| Crystal | Space group | Case | Functional | Remark | Total magnetic moment per atom [μB/atom] | observed |
|---|---|---|---|---|---|---|
| Fe4CoPtNi4 | Pm, #6 | - | GGA-PBEsol | - | 1.53 | - |
| CoV2RuO6 | R3, #146 | - | r2SCAN meta-GGA | doubtful | 0.50 | - |
| FeB2N3 | R32 | spins ferromagnetic | r2SCAN meta-GGA | - | 0.17 | - |
| Fe | Im-3m, #229 | opposite spins on successive (110) layers | rSCAN | - | 0.00 | Fe (bcc, Im-3m): saturation moment per atom 2.2 μB |
| Ce2TeS | P4/mmm | +0.5% biaxial strain in the (100) plane | GGA-PBEsol | doubtful | 0.33 | - |
| monoclinic NiWO4 | - | FM | r2SCAN meta-GGA | - | 0.33 | - |
| NaCrO2 | C2/m, #12 | at a pressure of 4.5 GPa | MS2 | - | 0.00 | - |
| NaFeGaF6 | P321, #150 | - | PBE+U | - | 0.44 | - |
| α-MnS | Fm-3m, #225 | at a pressure of 3 GPa | DFT-LDA | not the ground state | 2.04 | - |
| MoReSe4 | P-6m2, #187 | - | DFT-LDA | - | 0.00 | - |
| InCrBr3 | P21/c, #14 | -1.5% biaxial strain in (001), no Poisson relaxation | DFT-LDA | - | 0.80 | - |
| Mn6RuPtN2 | P4/mmm, #123 | - | WC | doubtful | 1.04 | - |
| Co4Ti4Sn7 | I4/mmm, #139 | - | GGA-PBE | - | 0.00 | - |
| BaSrRu2O6 | Fm-3m, #225 | - | BLYP | - | 0.33 | - |
| Sc2MnGeTe5 | P3m1, #156 | - | rev-vdW-DF2 | - | 0.55 | - |
| Co3NiCu4 | C2, #5 | - | PW91 | - | 0.65 | - |